Simulation summary

- YScGe₂O₇ (space group C2, no. 5): DFT-LDA electron effective mass 0.46 m_0
- BaPdH6 (space group R-3m): GGA-PBEsol electron effective mass 0.36 m_0
- InAl₃AsPSb₂ (space group Cm, no. 8): GGA-PBEsol electron effective mass 0.17 m_0
- Fr2LuAgI6 (space group Fm-3m): OFR2 electron effective mass 0.24 m_0